Calculated properties

formula, symmetry, case, functional, remark, result
Bi₂S₂Se, "Immm, No. 71", -, r2SCAN, -, volume per atom 30.1 Å^3/atom
ScRhCuAl, F-43m, -, SevenNet-0 (machine-learned potential), -, Hill-averaged shear modulus GH 15.14 GPa; E_Hill 43.84 GPa; C11 146.2 GPa; C12 136.6 GPa; C44 31.14 GPa; VRH Poisson's ratio 0.448
Zn₃Al(110) surface, "P4/mmm, No. 123", 5.9 Å film, r²SCAN+D3(BJ), doubtful, "near-Fermi-level density of states (DOS, window half-width ≈ 0.2 eV) 0.432 states/eV per atom"
PtAgBi₆, "R3̄, No. 148", "Cd replacing Ag (Cd(Ag)), 1 in 4", r²SCAN+SOC, doubtful, "near-Fermi-level density of states (DOS, window half-width ≈ 0.4 eV) 0.518 states/eV per atom"
AgLiCdSiSe3S, P1, -, PBEsol, -, formation energy from the elements -0.59 eV atom⁻¹
β-CuCNS, "P6₃mc, No. 186", "Hg replacing Cu (Hg(Cu)), 1 in 8", PBEsol, doubtful, total magnetization of the cell 0.101 μ_B; largest atomic spin magnetic moment 0.019 μ_B
Pd₃Ni, "P4/mmm, No. 123", "neutral Pd antisite on the Ni site (Pd(Ni)), 32-atom cell, Pd-rich", PBEsol, -, ΔEf 0.26 eV
TiRuAgAl(100) surface, "I4̄m2, No. 119", 5.6 Å film, r²SCAN+rVV10, -, electron work function 4.47 eV